| Crystal | Symmetry | System | measured | Theory | Specific surface energy [J m-2] |
|---|---|---|---|---|---|
| monoclinic lanthanum silver telluride La4AgTe3 | No. 13 | (111) facet | - | r²SCAN+rVV10 | 0.82 |
| orthorhombic hafnium aluminum germanide Hf2AlGe3 | No. 38 | (100) facet | - | r²SCAN | 1.53 |
| rhombohedral cesium beryllium bromide CsBeBr3 | No. 160 | (0001) facet | - | r²SCAN+rVV10 | 0.13 |
| tetragonal hafnium zirconium germanide Hf2ZrGe2 | No. 127 | (310) facet | - | r²SCAN | 1.98 |
| trigonal hafnium indium nitride Hf6In2N | No. 164 | (0001) facet | - | r²SCAN | 1.83 |
| β-Sn | No. 141 | (101) facet | Sn (I41/amd): mean surface energy = 0.685 J/m² (solid-vapour, at the melting point) | r²SCAN | 0.46 |
| orthorhombic Mn5Ga intermetallic | No. 65 | (010) facet | - | r²SCAN | 1.65 |
| WPd2 | Immm | (015) surface | - | PBEsol | 2.66 |
| cubic lithium copper silicide LiCu2Si | No. 225 | (110) facet | - | r²SCAN | 1.13 |
| rhombohedral GaC3NH12 | No. 160 | (10-10) facet | - | r²SCAN+rVV10 | 0.10 |
| NiAs-type ScTe | No. 194 | (10-11) facet | - | r²SCAN | 0.79 |
| orthorhombic scandium nickel germanide Sc9Ni5Ge8 | No. 71 | (001) facet, no spin | - | r²SCAN | 1.69 |